DFT results

Calculations on the (11-20) surface of ZrMoN2 [P-6m2] (6.0 Å film) with PBEsol yield a work function Φ of 3.7 eV. Calculations on the (311) face of face-centered cubic magnesium metal (5.4 Å film) with PBEsol yield a work function Φ of 3.7 eV. In experiments on Mg (P63/mmc), the work function is 3.7 eV (approximate value). With PBE, we obtain for the (10-10) face of hexagonal close-packed aluminum (9.8 Å film) a work function Φ of 4.1 eV. Experimentally, Al (phase not stated) has a work function of 4.28 eV (electrode, literature value used for barrier calculation). With PBEsol, we obtain for the (10-10) face of ε-tantalum mononitride [P-62m] (10.5 Å film) a work function Φ of 3.9 eV. Measurements on TaN (phase not stated) find a work function of 4.3 eV (film, approximate, gate metal). With PBE, we obtain for the (0001) face of W4Mo [R-3m] (9.1 Å film) a work function Φ of 4.1 eV. With PBEsol, we obtain for the (11-20) face of AgCrSeTe [R3m] (7.5 Å film) a work function Φ of 4.7 eV. With r²SCAN, we obtain for the (110) face of nickel disilicide [Fm-3m] (9.6 Å film) a work function Φ of 4.8 eV. In experiments on NiSi2 (Fm-3m), the work function is 5.03 eV. With PBEsol, we obtain for the (11-20) face of InGaNSb [R3m] (5.8 Å film) (remark: doubtful) a work function Φ of 4.7 eV. Calculations on the (10-10) face of molybdenum mononitride [P63/mmc] (9.8 Å film) with r2SCAN+D3(BJ)-ATM yield a work function Φ of 4.8 eV. In experiments on MoN (phase not stated), the work function is 5.33 eV (capacitor top electrode material). Calculations on the (11-20) face of IrNi3 [R-3m] (7.8 Å film) with PBE yield a work function Φ of 4.6 eV. With PBE, we obtain for the (010) face of Pt2GeSi [P21/m] (3.7 Å film) a work function Φ of 4.8 eV. Calculations on the (11-20) surface of IrAl3 [P63/mmc] (6.4 Å film) with PBE yield a work function Φ of 4.5 eV. Calculations on the (110) face of rock-salt zirconium mononitride (9.6 Å film) with PBEsol yield a work function Φ of 2.8 eV. Measurements on ZrN (Fm-3m) find a work function of 3.9 eV. With PBE, we obtain for the (001) face of delta-titanium mononitride (6.4 Å film) a work function Φ of 2.9 eV. When TiN (Fm-3m) is measured, the work function is 3.74 eV (approximate value). With PBE, we obtain for a (101) film of MnGa (about 9 Å thick ({111} on the underlying cubic axes), with Al for the outermost Ga) a work function Φ of 4.6 eV. With PBEsol, we obtain for the (11-20) surface of NiAuCu2In2 [P3m1] (8.8 Å film) a work function Φ of 4.5 eV. With vdW-DF-C09, we obtain for the (10-10) face of α-nickel monosulfide (11.8 Å film) a work function Φ of 5.3 eV. With PBE, we obtain for the (110) face of TaW3 [Fm-3m] (6.7 Å film) a work function Φ of 4.8 eV. Calculations on the (100) face of ThFe2CSi [Cmcm] (5.8 Å film) with PBEsol yield a work function Φ of 4.1 eV. Calculations on the (010) surface of Ta2AsP [Imm2] (6.8 Å film) with PBEsol yield a work function Φ of 4.8 eV. Calculations on the (110) face of WCrN2 [I4mm] (3.9 Å film) with PBE (remark: doubtful) yield a work function Φ of 3.8 eV. Calculations on a (101) thin film of PdZn (about 9 Å thick, with Hg for the outermost Zn) with r²SCAN yield a work function Φ of 4.6 eV. With HSE06, we obtain for a sheet of Ge4S4Te3Se (remark: doubtful: this k-mesh is coarse for a metal) a work function Φ of 4.7 eV. With PBEsol, we obtain for the (010) surface of AlCu [P21/m] (4.1 Å film) a work function Φ of 4.3 eV.